Calculated properties

We ran r2SCAN+rVV10 on La4RuSSe2 (P2/m) and found that its C44 is 36.0 GPa, its C55 is 46.1 GPa, its C66 is 28.9 GPa, its C15 is -19.6 GPa, its C25 is 11.7 GPa and its C35 is -8.5 GPa.